With PBEsol+U, we obtain for LiCrS2 in C2/m a magnetic moment of 0.00 μB/atom.
Calculations on rhombohedral BiInCl$_6$ in R$\bar{3}$ with DFT-HSE06 yield a calculated bandgap of 3.61 eV.
Calculations on Hf$_2$CSe MAX phase with DFT-PBEsol yield a compression modulus of 178 GPa.
Calculations on tetragonal Na$_4$UO$_5$ in I4/m with M08-SO yield a calculated direct band gap of 8.270 eV.
With DFT-PBEsol, we obtain for CdZn2HgSe4 in I-4 a formation energy per atom of -0.52 eV per atom.
Calculations on 2H-aluminum phosphide (biaxial ε$_∥$ = -1.5%, (0001) plane) with DFT (LDA) yield a lowest zone-center optical phonon frequency (negative if imaginary) of 96.93 cm-1, a mean electronic dielectric constant ε$_∞$ of 8.426, a long-wavelength index of refraction (isotropic average) of 2.903 and an extraordinary minus ordinary refractive index of 0.083. In the lab, unstrained AlP (sphalerite, F-43m) shows an electronic permittivity of 7.5 (derived from refractive index measurements). In the lab, unstrained AlP (zincblende, F-43m) shows a refractive index of 3 (300 K).
With DFT-HSE06, we obtain for monoclinic Cd$_3$Zn$_3$S$_4$Se$_2$ in C2/m a formation energy per atom of -0.59 eV per atom.
With DFT-PBEsol, we obtain for K4Li2AlGaP4 in I222 (+1.5% biaxial strain in the (001) plane, other dimensions held) an average electron effective mass of 0.65 m0.
With GAM, we obtain for D019 Fe$_3$Ga in P6$_3$/mmc (biaxial ε$_∥$ = +3%, (0001) plane) a magnetic moment of 2.03 μB/atom.
With DFT-r2SCAN, we obtain for orthorhombic HfMo$_5$ in Cmmm a volume per atom of 16.3 Å3/atom.
Calculations on monoclinic Hf$_2$Ta$_3$Bi$_4$ in Cm with PET-MAD-S 1.6 (machine-learned potential) yield a lowest zone-center optical phonon frequency (negative if imaginary) of 47.10 cm-1.
With DFT-PBEsol, we obtain for CoNiSi2 in Pmn21 a volume per atom of 11.6 Å3/atom.
With PET-MAD-S 1.6 (machine-learned potential), we obtain for Ca4Au3Sb in I4/mmm (remark: without LO-TO splitting) a maximum zone-center phonon frequency (no LO-TO splitting) of 218 cm-1.
With TASK, we obtain for rhombohedral BiY$_2$FeO$_6$ in R3 (remark: not the ground state) a largest atomic spin magnetic moment of 4.205 μB.
Calculations on RhNi4 in I4/mmm with rVV10 yield a magnetic moment of 0.69 μB/atom.
Calculations on orthorhombic SnGeSe$_2$ in Pmn2$_1$ (uniaxially strained by -0.5% along [100]) with DFT-r2SCAN yield a calculated direct band gap of 1.155 eV.
Calculations on orthorhombic Fe$_4$CoNi$_2$ in Fmm2 (biaxial ε$_∥$ = +3%, (001) plane) with DFT-HSE06 yield a magnetic moment of 2.16 μB/atom.
Calculations on Mg2SeS in Pmc21 with rSCAN yield an average electron effective mass of 0.24 m0.
Calculations on monoclinic Hf$_2$S$_2$SeTe in P2$_1$/m (lattice fixed to that of Pt$_2$S$_2$SeTe) with DFT (LDA) yield a density of electronic states g(E) within roughly 0.4 eV on either side of the Fermi level of 0.402 states/eV per atom.
Calculations on trigonal SrNiSO$_6$ in P312 (ε$_{biax}$ = +1% in the (0001) plane, all other strains zero) with DFT-r2SCAN yield an average electron effective mass of 2.79 m0.
With GLLB-SC, we obtain for Sr5N2Se2 in C2/m (at 8 GPa) a calculated bandgap of 2.67 eV.
Calculations on monoclinic Hf$_2$TiS$_4$Se$_2$ in Cm (biaxial ε$_∥$ = +0.5%, (001) plane) with HSE06+D3 yield a calculated direct band gap of 1.174 eV, an E$_{strained}$ − E$_{unstrained}$ of 0.424 meV per atom and a half-trace of the in-plane stress tensor (compression negative) of 0.796 GPa.
With EAM (force field), we obtain for Ti4FeCu3 in P4/mmm a compression modulus of 121 GPa.
Calculations on tetragonal SiGeS$_4$ in I$\bar{4}$ (ε$_{biax}$ = -3% in the (100) plane, all other strains zero) with DFT-PBEsol yield an E$_{strained}$ − E$_{unstrained}$ of 11.39 meV per atom and a half-trace of the in-plane stress tensor (compression negative) of -2.544 GPa.
With DFT-r2SCAN, we obtain for tetragonal CaNiCoC$_2$ in I$\bar{4}$m2 a mass per unit volume of 5.256 g/cm3, a mean nearest-neighbour distance of 2.121 Å, a unit-cell parameter a of 3.322 Å, a length of lattice vector c of 10.40 Å and an average nearest-neighbor distance at the 4-coordinate Ni site of 1.942 Å.
With PET-OMat-S (machine-learned potential), we obtain for tetragonal TaIr$_2$In in P4/mmm a compression modulus of 196 GPa.
With r²SCAN+D3(BJ), we obtain for rhombohedral LaH$_2$Cl in R$\bar{3}$m a mass per unit volume of 4.265 g/cm3, a mean nearest-neighbour distance of 2.480 Å, a unit-cell parameter a of 3.992 Å, a length of lattice vector c of 29.86 Å and an average nearest-neighbor distance at the 7-coordinate Cl site of 2.986 Å.
Calculations on La4Pt2Pd2As3P in Cm (Cm order) with SevenNet-l3i5 (machine-learned potential) yield a formation energy per atom of -1.32 eV per atom.
With DFT-HSE06, we obtain for tetragonal Pb$_2$HgSSe$_2$ in I4mm (remark: doubtful: it includes the strain energy of another functional's geometry) a formation energy per atom of -0.39 eV per atom.
With DFT-PBEsol, we obtain for beta-silicon nitride (uniaxially strained by -0.8% along [0001]) a static dielectric constant ε$_0$ of 8.2. Experiment gives unstrained Si3N4 (P63/m) a static permittivity of 7.9 (ceramic, hot-pressed, at 10 GHz).
With DFT-r2SCAN, we obtain for Sn2PtSe6 in P-3m1 (on the lattice of Sn2PtS6) (remark: doubtful: the gap is so narrow that the bands may be crossed or inverted) a calculated bandgap of 0.10 eV.
With DFT-HSE06, we obtain for monoclinic Pt$_2$NiAg$_3$ in C2/m a volume per atom of 15.4 Å3/atom.